{"formula": "CaLa4ON4", "sg": "No. 44", "xc": "HSE06", "volume [Å³ per atom]": 17.8}
{"formula": "Ra3MoO6", "sg": "No. 2", "xc": "r²SCAN", "formation energy [eV per atom]": -2.67}
{"formula": "PtRh2O4", "sg": "No. 10", "xc": "r²SCAN+rVV10", "magnetic moment [μB per atom]": 0.00}
{"formula": "RaPbBr4", "sg": "No. 166", "xc": "r²SCAN with spin-orbit coupling", "valley splitting of the valence edge in r2SCAN [meV]": 0.000}
{"formula": "SmIr", "sg": "No. 221", "xc": "r²SCAN", "remark": "4f moments left out; the magnetic order is undecided", "largest atomic moment [μB]": 0.28, "magnetisation [T]": 0.00, "size of the spin polarisation at Fermi level [%]": 0.0, "lead of parallel spins over the best other order [meV per magnetic atom]": -3.3}
{"formula": "BaCrS2", "sg": "P4/nmm", "xc": "r²SCAN", "volume [Å³ per atom]": 24.4}
{"formula": "K2NaInBi2", "sg": "No. 115", "xc": "r²SCAN+rVV10", "density [g/cm³]": 5.09, "energy above competing phases [meV/atom]": 9, "cohesive energy [eV/atom]": 2.29, "states at Fermi level [per eV per atom]": 0.03}
{"formula": "Mg3NiO4", "sg": "I4/mmm", "xc": "r²SCAN+U+rVV10", "formation energy [eV per atom]": -2.61}